Simulation summary

According to r²SCAN, an O atom (bonded to 1 Ga and 3 Zn at 1.92 to 2.39 Å) in amorphous Ga-Zn-O with Ga:Zn = 1:2 (defect-free, quenched sample 1) (remark: such values missed their lab check; a learned potential made the glass) has an oxygen-17 quadrupolar coupling C_Q of -3.01 MHz and an asymmetry ηQ of the quadrupole coupling tensor of 0.59.

According to r²SCAN, an O atom (bonded to 2 Ga and 1 Zn; 3.28 Å from the defect) at an O vacancy holding one H (charge +1; as H on metal; the missing O was bonded to 2 Ga and 2 Zn; nearest metals Zn at 1.6 Å, Zn at 1.9 Å, Ga at 3.1 Å, Zn at 3.1 Å and Ga at 3.2 Å) in amorphous Ga-Zn-O with Ga:Zn = 1:1 (remark: such values missed their lab check; a learned potential made the glass; includes a lasting rearrangement of the glass) has an oxygen-17 quadrupolar coupling C_Q of 6.64 MHz and an asymmetry ηQ of the quadrupole coupling tensor of 0.59.

According to HSE06 on r2SCAN geometries, an O atom (bonded to 2 Ga; to 1 In and 2 Ga without the defect; 2.71 Å from the defect) at an O vacancy holding one H (charge -1; as H on metal; the missing O was bonded to 1 In, 1 Ga and 2 Zn; nearest metals Zn at 2.0 Å, Ga at 2.0 Å, In at 2.1 Å, Zn at 2.3 Å and Zn at 3.4 Å) in amorphous In-Ga-Zn oxide (In:Ga:Zn = 1:1:2) (remark: such values missed their lab check; a learned potential made the glass; it may ionize in a larger cell; metals trap two of the electrons, and in HSE06 such forms are almost never as stable as charge +1) has an oxygen-17 quadrupolar coupling C_Q of -4.88 MHz.

At the HSE06 on r2SCAN geometries level, an O atom (bonded to 3 In and 1 Zn; 3.54 Å from the defect) at an O vacancy holding one H (charge +1; as H on metal; the missing O was bonded to 1 In, 1 Ga and 1 Zn; nearest metals Zn at 1.9 Å, Ga at 2.0 Å, In at 2.2 Å, Ga at 2.6 Å and Ga at 2.9 Å) in InGaZnO4 in the amorphous phase (remark: such values missed their lab check; a learned potential made the glass) shows an oxygen-17 quadrupolar coupling C_Q of 2.47 MHz.